Calculated properties

According to PBEsol on rescaled r²SCAN geometries, the V_N–B complex in TiAlN2 (space group I4_1/amd) (B next to 3 Ti and 3 Al, including the vacancy's formation, B taken from α-rhombohedral B, removed N referred to the pure element) (remark: not checked against measurements) has a solution energy without ZPE correction of 3.91 eV.
At the r²SCAN molecular dynamics level, one impact of a neutral 15 eV Ar atom on reconstructed β-Si3N4(0001) surface, free of adsorbates (normal incidence, aim offset 0.1 Å from the highest Si atom, miss distances 0.10 Å from Si 0.6 Å under the top and 1.66 Å from N at the top, slab 0 K, depth below the host's highest atom, negative above) (remark: one trajectory, not a mean) shows a r(projectile–nearest atom) at t = 1.3 fs of 3.60 Å, a r(projectile–nearest atom) at t = 8.9 fs of 3.04 Å, a r(projectile–nearest atom) at t = 16.6 fs of 2.51 Å, a r(projectile–nearest atom) at t = 24.8 fs of 1.88 Å, a r(projectile–nearest atom) at t = 30.9 fs of 1.62 Å and a r(projectile–nearest atom) at t = 47.2 fs of 2.30 Å.
At the HSE06 ΔSCF level, an O atom (bonded to 2 Zr at 1.92 to 1.93 Å with an angle of 151°; 2.9 Å from the defect's centre; 2.9 Å into the amorphous ZrO2 from the interface) at an O vacancy (charge 0; 5.7 Å into the amorphous ZrO2 from the interface) in a stack of bilayer of a-ZrO2 on top of a-Al2O3 (remark: atoms' shifts narrowly missed their lab check; one small model of the interface; includes a wider rearrangement of the stack) shows a ΔBE (O 1s, same atom, with defect minus without) of 0.10 eV.
According to transition-state theory on HSE06-D3(BJ)//r²SCAN+rVV10, the reaction O-Co(iPr-amd)* + H2O + H2O → O-Co(OH)* + HiPr-amd + H2O (co-reactant's ligand exchange; following O-H* + Co(iPr-amd)2 → O-Co(iPr-amd)* + HiPr-amd; the grafted Co is bonded to one O and one OH of the surface; iPr-amd = N,N'-diisopropylacetamidinato) on α-cristobalite SiO2(101) with 4.9 single silanols per nm² (1.63 nm² cell) (remark: r2SCAN+rVV10 missed its lab check on barriers; the products lie above the transition state; the reference surface isn't in its lowest form; the reference surface relaxed to a lower form) has a lg(k/s⁻¹), adsorbed state → TS, at 100 °C of 10.1, a lg(k/s⁻¹), adsorbed state → TS, at 200 °C of 10.5, a lg(k/s⁻¹), adsorbed state → TS, at 300 °C of 10.7 and a lg(k/s⁻¹), adsorbed state → TS, at 400 °C of 10.9.
According to HSE06, isolated gallium adatom on an unsupported 2H-MoTe2 monolayer (remark: not checked against measurements) has a neutral-state formation energy with the Ga chemical potential set to elemental solid Ga of 1.43 eV.
According to r²SCAN+rVV10, the ligand transfer F* + HI → I* + HF, which hands I to a top Al atom (originally bonded to 5 F) on 5-fold site of α-AlF3(01-12) (1.92 nm² surface cell) (remark: not checked against measurements) has an energy of the most strongly bound state found relative to the separated reactants of -1.16 eV and a reaction energy from the strongest-bound state located to the separated products of 1.70 eV.
At the rev-vdW-DF2 level, the Co/Si-terminated (110) face of CoSi2 with one gallium atom substituted at a top-layer cobalt site (remark: this method missed its lab check on pure metals) shows a substitution energy of Ga for Co (Ga referenced to gas-phase GaH3 minus 3/2 H2, Co to ferromagnetic bulk Co) of -1.00 eV and a solute segregation energy (zero at the corresponding site 3.8 Å deep, negative where this site is more stable) of -1.86 eV.
At the ωB97M-V/C-PCM//B3LYP-D4 level, the aqueous reaction of water with the SiO2 model cluster Si(OH)3-OSi(OH)2F that breaks the Si–O bond (in neat water with 3 additional explicit waters, associative route) (remark: this method missed its lab check; in ωB97M-V/SMD it lies below a neighboring minimum, so is no barrier from that side) shows a Gibbs free energy of the second transition state (H transfer) relative to the separated reactants at 25 °C of 73.1 kJ/mol and a Gibbs free energy of TS3 (Si-O bond cleavage and H transfer) relative to the separated reactants at 25 °C of 76.2 kJ/mol.
According to r²SCAN+rVV10, polar orthorhombic (Pca21) HfO2 with Sr on 6.25% of the cation sites and Mo on 6.25% of the cation sites (stress-free, one quasi-random Hf28Sr2Mo2O64 cell) has an average Bader charge per Sr atom of 1.59 e, an average Bader charge per Hf atom of 2.73 e, an average Bader charge per Mo atom of 2.84 e and an average Bader charge per O atom of -1.33 e.
At the r2SCAN level, an O atom (bonded to 2 In, 1 Ga and 1 Zn at 2.06 to 2.22 Å) in amorphous indium gallium zinc oxide with an atomic ratio of In:Ga:Zn = 2:3:1 (melt-quench model no. 8, without defects) (remark: such values missed their lab check; a learned potential made the glass) shows a NQCC C_Q for ¹⁷O of -1.72 MHz and a quadrupolar asymmetry parameter ηQ of 0.41.
At the LAK on r²SCAN geometries level, an O atom (bonded to 2 In and 1 Ga; 3.16 Å from the defect) at an O vacancy (charge 0; the missing O was bonded to 1 In and 2 Ga; nearest metals In at 1.7 Å, Ga at 1.8 Å, Ga at 2.6 Å, Ga at 3.1 Å and In at 3.8 Å) in amorphous indium gallium zinc oxide with an atomic ratio of In:Ga:Zn = 3:2:1 (remark: such values missed their lab check; a learned potential made the glass) shows a NQCC C_Q for ¹⁷O of 3.70 MHz.
At the ωB97M-V//ωB97X-D3(BJ) level, gaseous Pd(OH)(Me-amd) (name: (N,N'-dimethylacetamidinato)(hydroxo)palladium) (remark: not checked against measurements) shows a vertical ionisation energy (VIE) of 7.99 eV, an adiabatic ionization energy of 7.57 eV, a vertical first electron affinity of 0.54 eV, an electron affinity (adiabatic) of 1.45 eV and a vertical detachment energy (VDE) of the anion of 2.57 eV.
According to r2SCAN, an O atom (bonded to 3 In; 3.44 Å from the defect) at an O vacancy (charge 0; the missing O was bonded to 4 In; nearest metals In at 1.8 Å, In at 2.0 Å, In at 2.4 Å, In at 2.7 Å and In at 3.9 Å) in amorphous indium gallium zinc oxide with an atomic ratio of In:Ga:Zn = 10:1:1 (remark: not checked against measurements; a learned potential made the glass; with the core hole its sign may differ) has an initial-state O 1s core-level shift (CLS) from the mean O binding energy in the defect-free film of -0.45 eV and an O 1s binding energy shift in the initial-state approximation, relative to the same atom without the defect of 0.11 eV.
At the PBEsol on HSE06 geometries level, Nb on Zr's site next to a vacancy of O in monoclinic ZrO2 (space group P21/c) (charge -1, spin 1, on the O site with 4 Zr at a mean 2.21 Å, about C1 symmetry, nucleus: Zr with 6 O at 2.01 to 2.32 Å, 3.3 Å from the atom with the most spin) (remark: hardly checked against measurements for such a metal; the isotropic part lacks core polarization) shows an axial hyperfine parameter b of ⁹¹Zr (defined by A∥ = a + 2b) of 1.17 MHz.
At the r²SCAN+rVV10 level, the reaction H(g) + NH2* → NH* + H2(g) (abstraction by a radical) at a surface C atom on otherwise hydrogen-terminated diamond(111) (H on an adjacent C, 0.88 nm² surface cell) shows a zero-point vibrational energy (ZPVE) correction to the barrier height, measured from the adsorbed state of -0.11 eV, a difference in zero-point energy between the transition state and the separated reactants of -0.06 eV, a ZPE contribution to the adsorption energy of the precursor state before reaction of 0.05 eV and a zero-point energy correction to the reaction energy from the separated reactants to the separated products of -0.12 eV.
According to r2SCAN, an O atom (bonded to 1 In, 1 Ga and 1 Zn at 1.88 to 2.08 Å) in amorphous In-Ga-Zn oxide (In:Ga:Zn = 1:3:2) (defect-free, quenched sample 8) (remark: such values missed their lab check; a learned potential made the glass) has a NQCC C_Q for ¹⁷O of 2.90 MHz and a quadrupolar asymmetry parameter ηQ of 0.42.